Computed values

Crystal, Case, Functional, Result
otherwise H-covered Ge(001)-2×1, "reaction SiH2Cl2(g) → SiHCl2* + H* (dissociative adsorption) at the two atoms of one dimer (bare Ge and bare Ge), 2.56 nm² cell", r²SCAN+rVV10, Si-Ge distance at the transition state (a bond that the reaction forms) 2.75 Å; H-Ge distance at the transition state (a bond that the reaction forms) 1.74 Å; Si-H distance at the transition state (a bond that the reaction breaks) 1.64 Å; lower bound on the transition state's imaginary frequency 101 cm-1
clean Si(001)-(2×1) surface, "reaction SiH3CH3(g) → SiH2CH3* + H* (dissociative adsorption; SiH2CH3 goes to the Ge atom and H to the Si atom) at neighbouring atoms of two dimers in one row (bare Si and bare Ge), in-plane supercell area 2.36 nm²", r²SCAN+rVV10, Si-Ge distance at the transition state (a bond that the reaction forms) 2.87 Å; H-Si distance at the transition state (a bond that the reaction forms) 1.68 Å; Si-H distance at the transition state (a bond that the reaction breaks) 1.77 Å; lower bound on the transition state's imaginary frequency 225 cm-1